[MACE-MPA-0+D3(BJ) (machine-learned potential)] orthorhombic MgO2Zn (Pmma), -1% isotropic strain within the (100) plane: strain energy = 1.948 meV/atom, average in-plane stress (σxx + σyy)/2 (tensile > 0) = -2.863 GPa